(110) face of In0.5Ga0.5As with no adsorbed species, recoil ejection of As from the surface, 0 K, 1.46 nm² cell, one trajectory: As kicked outward along the normal with 7.593 eV, 2 As-Ga and 1 As-In bonds to the surface, 0.18 Å below the topmost atom / r2SCAN molecular dynamics / peak retarding force on the recoiling arsenic atom 3.39 eV/Å / upward displacement of the As atom at maximum force 1.38 Å / polar ejection angle θ as the As clears the surface 44 deg / in-plane Ek of the As recoil as it escapes the surface 0.52 eV / kinetic energy Ek of the slab as the arsenic atom comes free of the surface 0.59 eV / largest substrate-atom displacement u_max at the instant the emitted As gets clear 1.16 Å